Ag$_{2}$CuSnTe$_{4}$ in I$\bar{4}$2m by r2SCAN meta-GGA -> elastic constant C33 60.94 GPa, elastic constant C44 18.84 GPa, Poisson's ratio (Hill average) 0.376, longitudinal speed of sound in a polycrystal 3.236 km/s, transverse speed of sound in a polycrystal 1.442 km/s, elastic Debye temperature 154.4 K
MgAuZn2 in I-4m2, (100) surface, 10.1 Å film by r²SCAN+SOC (remark: doubtful: it includes the strain energy of another functional's geometry) -> surface energy 1.03 J/m2